DFT-r2SCAN gives In4S3 (space group Pnnm) a D_calc of 5.05 g/cc, an energy relative to the most stable decomposition products of 17 meV/atom and an atomisation energy per atom of 3.23 eV/atom.

DFT-r2SCAN gives ordered K0.125Na0.875 (space group #225) a D_calc of 0.99 g/cc, an energy relative to the most stable decomposition products of 26 meV/atom, an atomisation energy per atom of 1.03 eV/atom and a N(E_F) of 0.49 per eV per atom.

DFT-r2SCAN predicts that Ba5In3HfNb3O18 (space group C2/m) has a D_calc of 6.92 g/cc, an energy relative to the most stable decomposition products of 34 meV/atom and an atomisation energy per atom of 6.06 eV/atom.

DFT-r2SCAN gives CuNbO3 (space group #148) a D_calc of 5.97 g/cc, an energy relative to the most stable decomposition products of 106 meV/atom and an atomisation energy per atom of 5.84 eV/atom.

DFT-r2SCAN gives Cu2InNi (space group #63) a D_calc of 9.36 g/cc, an energy relative to the most stable decomposition products of 70 meV/atom, an atomisation energy per atom of 3.75 eV/atom and a N(E_F) of 0.40 per eV per atom.

DFT-r2SCAN predicts that Cu2MnP2 (space group #164) has a D_calc of 5.64 g/cc, an energy relative to the most stable decomposition products of 67 meV/atom, an atomisation energy per atom of 3.79 eV/atom and a N(E_F) of 0.33 per eV per atom.

DFT-PBEsol gives α-quartz O2Si a D_calc of 2.59 g/cc. Experiment gives O2Si (P3221) a density of 2.65 g/cm³ (β-quartz (low-temperature form, trigonal), 293 K).

DFT-r2SCAN gives Rb2Y3BO4N2 (space group R-3m) a D_calc of 4.64 g/cc, an energy relative to the most stable decomposition products of 36 meV/atom and an atomisation energy per atom of 5.91 eV/atom.

HSEsol gives LiNi2Sb (space group #225) a D_calc of 8.13 g/cc and an energy relative to the most stable decomposition products of -6 meV/atom.

DFT-PBEsol predicts that Al2LiTa (space group #123) has a D_calc of 6.61 g/cc, an energy relative to the most stable decomposition products of 77 meV/atom and a N(E_F) of 0.30 per eV per atom.

r²SCAN+rVV10 predicts that TcIn15Al16Sb31Se (space group Cm) has a D_calc of 5.03 g/cc, an energy relative to the most stable decomposition products of 64 meV/atom, an atomisation energy per atom of 3.24 eV/atom and a N(E_F) of 0.00 per eV per atom.

DFT-r2SCAN predicts that Ba(O2)2 (space group I41/amd) has a D_calc of 1.67 g/cc, an energy relative to the most stable decomposition products of 142 meV/atom and an atomisation energy per atom of 3.80 eV/atom.

DFT-r2SCAN gives Pa2ZrN3 (space group P-3m1) a D_calc of 11.75 g/cc, an energy relative to the most stable decomposition products of 20 meV/atom, an atomisation energy per atom of 7.29 eV/atom and a N(E_F) of 0.42 per eV per atom.

r²SCAN+rVV10 predicts that Li6MgNa6O7 (space group #148) has a D_calc of 2.06 g/cc and an atomisation energy per atom of 3.50 eV/atom.

DFT-r2SCAN predicts that CuPaSi (space group #194) has a D_calc of 9.79 g/cc, an energy relative to the most stable decomposition products of -39 meV/atom, an atomisation energy per atom of 5.45 eV/atom and a N(E_F) of 0.42 per eV per atom.

DFT-r2SCAN gives Al2Dy5Ir2Zr3 (space group #216) a D_calc of 8.93 g/cc and a N(E_F) of 0.52 per eV per atom.

DFT-r2SCAN predicts that Ge3Mn2O18Sr6Ti (space group #47) has a D_calc of 5.91 g/cc and an atomisation energy per atom of 5.49 eV/atom.

DFT-r2SCAN gives InNiO6Rh2 (space group #146) a D_calc of 7.28 g/cc, an energy relative to the most stable decomposition products of 63 meV/atom, an atomisation energy per atom of 4.64 eV/atom and a N(E_F) of 0.46 per eV per atom.

DFT-r2SCAN predicts that Al5BiMg3Te9 (space group #1) has a D_calc of 4.38 g/cc, an energy relative to the most stable decomposition products of 33 meV/atom and an atomisation energy per atom of 3.19 eV/atom.

DFT-r2SCAN predicts that AlFe3Ti2 (space group #194) has a D_calc of 5.94 g/cc, an energy relative to the most stable decomposition products of -29 meV/atom, an atomisation energy per atom of 4.80 eV/atom and a N(E_F) of 0.44 per eV per atom.

DFT-r2SCAN predicts that H2OZn2 (space group #119) has a D_calc of 4.38 g/cc, an energy relative to the most stable decomposition products of 102 meV/atom and an atomisation energy per atom of 2.64 eV/atom.

r²SCAN+rVV10 gives RbY7Te20 (space group C2/c) a D_calc of 6.10 g/cc, an energy relative to the most stable decomposition products of 20 meV/atom and an atomisation energy per atom of 4.05 eV/atom.

DFT-r2SCAN predicts that CO7Ta2 (space group #10) has a D_calc of 6.40 g/cc and an atomisation energy per atom of 6.85 eV/atom.

DFT-r2SCAN predicts that Ta2BeSi2 (space group P4/mbm) has a D_calc of 9.93 g/cc, an energy relative to the most stable decomposition products of 310 meV/atom, an atomisation energy per atom of 6.02 eV/atom and a N(E_F) of 0.54 per eV per atom.

DFT-r2SCAN predicts that Ba16HgO48Sr7U8 (space group #139) has a D_calc of 6.68 g/cc, an energy relative to the most stable decomposition products of 74 meV/atom and an atomisation energy per atom of 6.02 eV/atom.

DFT-r2SCAN gives IrO3Rb (space group #194) a D_calc of 6.54 g/cc, an energy relative to the most stable decomposition products of 11 meV/atom and an atomisation energy per atom of 4.44 eV/atom.

DFT-r2SCAN predicts that Zn75In4Cr25N104 (space group P1) has a D_calc of 5.66 g/cc, an energy relative to the most stable decomposition products of 21 meV/atom and an atomisation energy per atom of 3.63 eV/atom.

DFT-r2SCAN predicts that BaAc4NiS4 (space group Cmcm) has a D_calc of 7.05 g/cc, an energy relative to the most stable decomposition products of 44 meV/atom, an atomisation energy per atom of 5.13 eV/atom and a N(E_F) of 0.55 per eV per atom.

DFT-PBEsol predicts that K3Sc7Se15Zr3 (space group #8) has a D_calc of 4.51 g/cc, an energy relative to the most stable decomposition products of 47 meV/atom and a N(E_F) of 0.30 per eV per atom.

r²SCAN+rVV10 gives BiI30IrSb4Sc4 (space group #1) a D_calc of 5.08 g/cc, an energy relative to the most stable decomposition products of 8 meV/atom and an atomisation energy per atom of 2.80 eV/atom.

DFT-r2SCAN predicts that As48La4MgRh6Ru9 (space group #148) has a D_calc of 7.49 g/cc, an atomisation energy per atom of 4.17 eV/atom and a N(E_F) of 0.265 per eV per atom.

r²SCAN+rVV10 gives CdLa2Te4 (space group #227) a D_calc of 5.47 g/cc, an energy relative to the most stable decomposition products of 111 meV/atom and an atomisation energy per atom of 4.19 eV/atom.